Calculations on gaseous CFClBr2 (name: dibromochlorofluoromethane) with binary-encounter-Bethe (BEB) theory on G0W0 levels//ωB97X-D3(BJ) (remark: not checked against measurements) yield a total cross section for ionization by electron impact at 100 eV of 13.5 Å², a total cross section for ionization by electron impact at 200 eV of 10.6 Å², a total cross section for ionization by electron impact at 500 eV of 6.19 Å² and a total cross section for ionization by electron impact at 1000 eV of 3.74 Å².
With binary-encounter-Bethe (BEB) theory on G0W0 levels//ωB97X-D3(BJ), we obtain for gaseous GaOI (name: iodooxogallium) (remark: not checked against measurements) a total cross section for ionization by electron impact at 100 eV of 9.25 Å², a total cross section for ionization by electron impact at 200 eV of 7.45 Å², a total cross section for ionization by electron impact at 500 eV of 4.58 Å² and a total cross section for ionization by electron impact at 1000 eV of 2.87 Å².
With binary-encounter-Bethe (BEB) theory on G0W0 levels//ωB97X-D3(BJ), we obtain for gaseous B(GeH3)Cl2 (name: dichloro(germyl)borane) (remark: not checked against measurements) a total cross section for ionization by electron impact at 100 eV of 12.5 Å², a total cross section for ionization by electron impact at 200 eV of 9.41 Å², a total cross section for ionization by electron impact at 500 eV of 5.30 Å² and a total cross section for ionization by electron impact at 1000 eV of 3.15 Å².
Calculations on gaseous TaF5(AsH3) (name: (arsine)pentafluorotantalum) with binary-encounter-Bethe (BEB) theory on G0W0 levels//ωB97X-D3(BJ) (remark: not checked against measurements) yield a total cross section for ionization by electron impact at 100 eV of 14.0 Å², a total cross section for ionization by electron impact at 200 eV of 12.4 Å², a total cross section for ionization by electron impact at 500 eV of 7.94 Å² and a total cross section for ionization by electron impact at 1000 eV of 4.99 Å².